## the transition state of the gas-phase protolysis PtCl2(CO)2 + CH3C(O)OH → Pt(CH3C(O)O)Cl(CO)2 + HCl, singlet path, step 1 of 2
ωB97X-D3(BJ) results
length of the Pt–Cl bond that is cleaved in the reaction: 2.68 Å
Mayer bond order of the Pt–Cl bond broken in the reaction: 0.36
length of the H–O bond that is cleaved in the reaction: 1.03 Å
Mayer bond order of the H–O bond broken in the reaction: 0.76
Pt–O separation for the bond created by the reaction: 2.14 Å
Mayer bond order of the Pt–O bond formed in the reaction: 0.34

## association complex formed by PtCl2(CO)2 and Ga(CH3)3 in the gas phase before they exchange ligands to yield Pt(CH3)Cl(CO)2 and Ga(CH3)2Cl, calculated as a singlet
ωB97X-D3(BJ) results
length of the Pt–Cl bond that is cleaved in the reaction: 2.30 Å
Mayer bond order of the Pt–Cl bond broken in the reaction: 0.70
length of the Ga–C bond that is cleaved in the reaction: 1.98 Å
Mayer bond order of the Ga–C bond broken in the reaction: 1.00
Pt–C separation for the bond created by the reaction: 3.38 Å
Mayer bond order of the Pt–C bond formed in the reaction: 0.05

## activated complex in the gas-phase protolytic reaction between PtCl2(CO)2 and HBr that yields PtBrCl(CO)2 and HCl, via the spin-singlet route
ωB97X-D3(BJ) results
length of the breaking Pt–Cl bond: 2.53 Å
Mayer bond order of the breaking Pt–Cl bond: 0.46
length of the breaking H–Br bond: 1.73 Å
Mayer bond order of the breaking H–Br bond: 0.43
r(Pt–Br) for the bond being formed: 2.76 Å
Mayer bond index for the forming Pt-Br bond: 0.38